| Compound | Space group | Theory | Incompressibility [GPa] |
|---|---|---|---|
| La4Pt6O19 | I23 | r2SCAN | 138 |
| Au2InAl2Sn | #115 | r2SCAN | 89 |